Simulation summary

Calculations on BaSrSc2Te6 (Cm) with PBEsol (remark: doubtful) yield a directionally averaged hole effective mass (harmonic mean) of 0.548 mₑ. With r²SCAN+D3(BJ)-ATM+SOC, we obtain for MgCd3Hg2Se6 (P3m1) a directionally averaged hole effective mass (harmonic mean) of 0.130 mₑ. With rVV10, we obtain for rhombohedral ScSb3Se2Te4 (R3m, rhombohedral) (remark: doubtful: the gap is so narrow that the bands may be inverted) a directionally averaged hole effective mass (harmonic mean) of 0.229 mₑ. With r²SCAN, we obtain for B4N3P (Pm) a directionally averaged hole effective mass (harmonic mean) of 0.297 mₑ. With r²SCAN+D3(BJ)-ATM, we obtain for CsKGaCl5 (Imm2) (remark: doubtful) a directionally averaged hole effective mass (harmonic mean) of 2.232 mₑ. Calculations on cubic BaSrAuAs (F-43m, cubic) with PBEsol+D3(BJ) yield a directionally averaged hole effective mass (harmonic mean) of 0.187 mₑ. Calculations on Rb2MgCdAs2 (P-4m2) with PBEsol+D3(BJ) yield a directionally averaged hole effective mass (harmonic mean) of 0.442 mₑ. With LDA, we obtain for MgGeO3 (C2/m) a directionally averaged hole effective mass (harmonic mean) of 2.801 mₑ.